Compound & Symmetry & Case & Theory & Remark & Result & experiment \\
\hline
PbSiAs$_2$ & R3m, #160 & - & PBEsol+D3 & doubtful: it includes the strain energy of another functional's geometry & heat of formation 0.15 eV per atom & - \\
HgS & P6$_3$mc, #186 & -2% [11$\bar{2}$0] uniaxial strain & GGA-PBEsol & - & E(ε) − E(0) 1.367 meV/atom; uniaxial normal stress (compression negative) -0.858 GPa & - \\
VTaPtS$_6$ & - & nanosheet & DFT-LDA & - & magnetic moment per atom 0.22 μB per atom & - \\
VNbTiN$_3$ & Imm2, #44 & - & GGA-PBE & - & average volume per atom 9.8 A^3/atom & - \\
HfWZr$_2$Si$_4$ & Pm, #6 & - & DFT-LDA & - & density of states within about 0.2 eV of the Fermi energy 0.497 states/eV per atom & - \\
BaO & P4/nmm & - & DFT-LDA & - & electron effective mass m* 0.71 mₑ & BaO (phase not stated): electron mass 0.86 m_e (500 to 700 K, polaron, Hall mobility) \\
HfGe$_4$SiN$_8$ & R3m, #160 & biaxially strained by -0.8% in the (10$\bar{1}$0) plane & r²SCAN & - & calculated min. direct gap 2.433 eV & - \\
3R-MoSSe & - & biaxially strained by -1% in the (0001) plane & PBE+D3(BJ) & - & hole effective mass (harmonic mean over directions) 0.842 mₑ; E(ε) − E(0) 3.095 meV/atom; avg. in-plane stress (+ = tension) -2.572 GPa & - \\